Calculated properties

formula & symmetry & case & functional & remark & result \\
\hline
MgBiSbSe$_4$ & C2/m & -1% uniaxial strain along [100] & PBEsol & doubtful: the differences between the cells may be largely numerical noise or rounding & hole eff. mass (directional harmonic avg.) 1.087 m₀ \\
Ru$_2$ZrN$_3$ & P-3m1 & - & MACE-MPA-0 (machine-learned potential) & - & E$_{form}$ -0.09 eV per atom \\
ordered MgSn$_{0.5}$Ge$_{0.5}$O$_3$ & R3 & - & rigid-ion Morse (force field) & without LO-TO splitting & top zone-centre optical mode 805 cm^-1 \\
ordered Ga$_{0.5}$In$_{1.5}$O$_3$ & Pm & +1% uniaxial strain along [100] & PBEsol & - & mean atomic volume 12.5 Å3/atom \\
platinum ditelluride & - & 2D form & PBE & - & calculated VBM–CBM gap 0.92 eV \\
ordered SnSe$_{1.25}$S$_{0.75}$ & Cm & -1% uniaxial strain along [100] & PBE & - & effective mass of electrons 0.32 m₀ \\
ordered GaP$_{0.25}$As$_{0.5}$Sb$_{0.25}$ & Amm2 & -1% uniaxial strain along [010] & GFN1-xTB (tight binding) & - & E$_{strained}$ − E$_{unstrained}$ 0.633 meV atom⁻¹; σ (uniaxial, tension positive) -0.824 GPa \\
Bi3SbSe6 & R3m & - & PBE+D3(BJ) & - & mean atomic volume 27.7 Å3/atom \\